DFT-r2SCAN run on RuI3 [P-62m] finished: formation energy from the elements = -0.16 eV/atom [lab value: RuI3 (phase not stated): formation enthalpy = -65.7 kJ/mol (298 K)]
r2SCAN+U+rVV10 run on CrSnSeO4 [P1] finished: calculated bandgap energy = 1.43 eV
HSEsol run on BaMg2P2 [I4/mmm] finished: calculated direct band gap = 1.84 eV, calculated Eg (with SOC) = 1.15 eV, crystallographic density Dx = 3.53 g/cm^3, energy relative to competing phases = 34 meV atom⁻¹
r2SCAN+rVV10 run on HfFeAs2 [P4/nmm] (remark: the magnetic order is undecided) finished: max. atomic moment = 2.79 μB, magnetization = 0.00 T, absolute value of the spin polarization at EF = 0.00 %, min(E_non-FM) − EFM = -1.2 meV per magnetic atom